With r2SCAN+rVV10, we obtain for the reaction SiH2Cl* → SiH2* + Cl* (decomposition of an adsorbed fragment; the group's Cl moves to a surface Si atom that is three or more bonds from its site, and its Si atom bonds to a surface Si atom that is two bonds from its site) at the two atoms of one dimer (Si-SiH2Cl and Si-Cl) on otherwise clean 2×1-reconstructed Si(001) with one P atom at the closest like top site that shares no bond with the site (2.36 nm² cell) (remark: a state with two lone dangling bonds may have a lower, spin-polarized form; its electronic state is in doubt) a Cl-Si internuclear distance across the new bond in the optimized product structure of 2.08 Å and a length of the newly formed Si-Si bond in the product of 2.41 Å.
With ωB97M-V//ωB97X-D3(BJ), we obtain for gaseous MoO2MeCl (name: chloro(methyl)dioxomolybdenum) a contribution of molybdenum 4d atomic orbitals to the molecular orbital holding the excess electron in the relaxed anion of 65 %, a contribution of oxygen 2p atomic orbitals to the molecular orbital holding the excess electron in the relaxed anion of 17 %, a contribution of chlorine 3p atomic orbitals to the molecular orbital holding the excess electron in the relaxed anion of 8 %, a contribution from outside the free atoms' occupied shells to the extra electron's orbital in the optimised anion of 5 % and a r_rms of the extra electron's orbital in the relaxed anion of 1.6 Å.
Calculations on electron-impact ion-pair formation from gas-phase SiHF2Cl giving SiF2Cl⁺ and H⁻ with ωB97M-V//ωB97X-D3(BJ) (remark: not checked against measurements) yield a thermodynamic threshold energy at 0 K of 11.84 eV.
With PBEsol, we obtain for vacancy-compensated La-doped Pca2₁ ZrO2, La on 6.25% of cation sites and vacancies on 1.56% of O sites ((001) film at +3% biaxial strain, one quasi-random Zr30La2O63 cell, single domain, axis 1 the long one and 3 along the polarization as counted from fluorite) (remark: not checked against measurements) an out-of-plane d33,f of a substrate-clamped film of -9.06 pm/V.
Calculations on Ca on Zn's site at the I2 stacking fault on (0001) in ZnO (space group P63mc) (charge 0) with r2SCAN (remark: not checked against measurements) yield an E_seg at the site nearest the fault plane, negative for binding of 0.025 eV, an E_seg at the most stable site near the fault, negative for binding of -0.011 eV and a change in fault energy per 1% of sites, estimated for a dilute random solid solution of 2.6 mJ/m².
Calculations on the gas-phase dissociation ZnCl2(PH3) → ZnCl(PH3) + Cl with ωB97M-V//ωB97X-D3(BJ) (remark: not checked against measurements) yield a bond dissociation energy (BDE) at 0 K of 4.55 eV.
Calculations on the gas-phase ion-pair dissociation e⁻ + SeO2F2 → SeO2F⁺ (rearranged) + F⁻ + e⁻ with CCSD(T)//ωB97X-D3(BJ) (remark: not checked against measurements) yield a thermodynamic threshold energy at 0 K of 10.93 eV.
Calculations on gaseous InO(OH) (name: hydroxooxoindium) with ωB97X-D3(BJ) yield a harmonic normal-mode frequency no. 1 of 6 counted from the lowest of 159 cm-1, a harmonic normal-mode frequency no. 2 of 6 counted from the lowest of 162 cm-1, a harmonic normal-mode frequency no. 3 of 6 counted from the lowest of 635 cm-1, a harmonic normal-mode frequency no. 4 of 6 counted from the lowest of 814 cm-1, a harmonic normal-mode frequency no. 5 of 6 counted from the lowest of 844 cm-1 and a harmonic normal-mode frequency no. 6 of 6 counted from the lowest of 3889 cm-1.
With ωB97M-V/SMD//B3LYP-D4, we obtain for the aqueous reaction CH3COOH + Si(OH)3(OAl(OH)2(H2O)) → Al(OH)2(OC(O)(CH3))(H2O) + Si(OH)4 (undissociated molecules at 1 mol/L in pure water, no explicit solvent) (remark: checked against only a few measurements) a free-energy change ΔG from reactants to products at 25 °C of 7.2 kJ mol⁻¹ and a reaction electronic energy of 11.3 kJ mol⁻¹.
Calculations on the reaction O-H* + Ru(EtCp)2 → O-Ru(EtCp)* + EtCpH (Ru(EtCp)2 = bis(ethylcyclopentadienyl)ruthenium) at a full inhibitor layer of acetylacetone (enol) (bound by Hacac + OH* → C5H7O2* + H2O; 2.0 per nm²) on amorphous TiO2 film surface with an areal OH density of 4.1/nm² (1.46 nm² cell) with rev-vdW-DF2//r2SCAN+rVV10 (remark: not checked against measurements; one patch of a glass that a learned potential made) yield a reaction energy from the separated reactants to the adsorbed products of 0.92 eV and a reaction energy between isolated reactants and isolated products of 0.79 eV.
With r2SCAN on PBEsol geometries, we obtain for B interstitial at the 1/2⟨111⟩ screw dislocation in cubic W (space group Im-3m, cubic) (Burgers vector 1/2⟨111⟩, line along ⟨111⟩, one defect per 8.2 Å of line) (remark: this method missed its lab check) a defect–dislocation interaction energy, with attraction counted as positive of 2.12 eV.
With RPBE//r2SCAN+rVV10, we obtain for the reaction SiMe2(nOct)(NMe2) → SiMe2(nOct)* + NMe2* (SiMe2(nOct)(NMe2) = (dimethylamino)dimethyl(octyl)silane) on bare copper(111) (1.48 nm² cell) (remark: r2SCAN+rVV10 missed its lab check on barriers; crowded by its periodic images) an activation energy from the adsorbed state of 2.22 eV and a transition-state energy relative to the separated reactants of 3.52 eV.
Calculations on the N in-diffusion saddle point for the mixed Al–Ir termination of IrAl(110) (2.0 N atoms/nm², between its most stable site on the surface and that up to 2.15 Å deep) with rev-vdW-DF2 yield a Δz of N from the topmost clean-surface atoms (positive outward) of -0.54 Å, a N–Al NN distance of 1.83 Å, a N–Ir NN distance of 2.04 Å and a N Bader charge of -1.41 e.
Calculations on hexagonal ZrP (space group P63/mmc, hexagonal) with optB88-vdW//rev-vdW-DF2 (remark: not checked against measurements) yield a formation energy from the elements (from solid Zr and black phosphorus) of -1.46 eV/atom.
With optB88-vdW//rev-vdW-DF2, we obtain for the reaction SiI3OCH3* → CH3O* + SiI3* on Si-terminated TaSi2(10-12) (remark: the same calculation in rev-vdW-DF2 missed its lab check; the path may rise further; only an estimate, as no saddle converged; further bonds break past the saddle) a forward activation barrier from the adsorbed reactant of 0.36 eV and an E_TS relative to the gas-phase reactant of -0.42 eV.
With rev-vdW-DF2, we obtain for CH3NCH2 on the Al-terminated (110) surface of Al3Ti (remark: this method missed its lab check) an E_ad (negative = bound) of -1.36 eV and a ΔE_form with CH4, NH3 and H2 gases as the energy reference of 1.74 eV.
With r2SCAN, we obtain for low-density a-InGaZnO4 (5.24 g/cm³) with interstitial H (charge +1, as a hydroxyl whose O is bonded to In at 2.11 Å, Zn at 2.17 Å, Zn at 2.19 Å, with the next O 2.39 Å from H) (remark: a learned potential made the glass; this method's wavenumbers just missed their lab check) a harmonic O–H stretch wavenumber of 3628 cm-1, an O-H bond length of 0.973 Å and a Bader charge on H of 0.60 e.
With r2SCAN+rVV10, we obtain for polar orthorhombic (Pca21) Hf0.5Zr0.5O2 with Ca on 3.12% of the cation sites and compensating vacancies on 1.56% of the O sites ((001) film at -2% biaxial strain, one quasi-random Zr16Hf15CaO63 cell, uniform polarization reversal with the polar and spacer layers swapping roles) a transition-state cell volume normalised by the number of cation sites of 32.76 Å³ and a calculated band gap E_g (at the transition state) of 4.27 eV.
With RPBE-D3//r2SCAN+rVV10, we obtain for trimethylsiloxy-functionalized α-cristobalite SiO2(101) (2.4 OSiMe3 and 2.4 OH per nm²) with adsorbed HBr (coverage 0.61 per nm², intact) (remark: not checked against measurements; one of several forms of this termination) an energy of adsorption, negative when adsorption is favorable of -0.37 eV.
With PBEsol on r2SCAN+rVV10 geometries, we obtain for a shorted MIM capacitor with a wurtzite ZnO(0001) dielectric and Ir(111) electrodes (8 cation planes thick, fcc Ir strained to fit the film, abrupt single-domain model) (remark: the same calculation in r2SCAN+rVV10 missed its lab check; carriers spilled into the film in r2SCAN+rVV10, so barriers and fields reflect a pinned band edge, not the interface; includes any change in the interface's bonding) a change in electron barrier height on polarisation reversal (pointing away from the electrode minus towards it) of -0.81 eV.
With ωB97M-V//r2SCAN+rVV10, we obtain for HCl on fluorinated bixbyite In2O3(111) (3.4 bridging F/nm²) (coverage 0.56 per nm², intact) (remark: not checked against measurements; at best metastable, as a reacted form is lower in r2SCAN+rVV10) an energy of adsorption, negative when adsorption is favorable of -0.23 eV.
With harmonic transition-state theory on r2SCAN+rVV10//rev-vdW-DF2, we obtain for SiHF2_ad → SiF2_ad + H_ad on IrSi (011) (Si-terminated, axes b < a < c) (remark: the same calculation in rev-vdW-DF2 missed its lab check on barriers; the barrier may be far too high, as the path may not begin at the reactant's lowest pose) a log10 of the forward rate constant in s⁻¹ at 200 °C of 7.7, a log10 of the forward rate constant in s⁻¹ at 300 °C of 8.5, a log10 of the forward rate constant in s⁻¹ at 400 °C of 9.1 and a log10 of the reverse rate coefficient in s⁻¹ per surface site at 300 °C, for unit coverages of the reacting species of 5.0.
With RPBE + harmonic transition-state theory on rescaled r2SCAN geometries and vibrations, we obtain for Cl migration by the interstitial mechanism in RuSi (space group Pm-3m) (remark: not checked against measurements; the small cell strains the interstitial, raising its energy; the small cell strains the saddle, raising its energy; most of the impurity would be trapped at vacancies, so a measured diffusivity would be lower) a log10 of the diffusion coefficient in m²/s at 100 °C of -14.9, a log10 of the diffusion coefficient in m²/s at 400 °C of -11.2, a log10 of the diffusion coefficient in m²/s at 800 °C of -9.5, an apparent activation energy of the diffusion coefficient at 400 °C of 0.61 eV and a base-10 logarithm of the Arrhenius prefactor for diffusion in m²/s at 400 °C of -6.6.
With PBEsol ΔSCF on r2SCAN+rVV10 geometries, we obtain for an As atom (bonded to 3 C) of gaseous trimethylarsine (AsMe3) (isolated molecule) (remark: its lab check passed, but lacked some of these elements) an E_B(As 3d5/2) − E_B(As 3d5/2 of As bonded to 3 H in gas-phase AsH3) of -1.17 eV.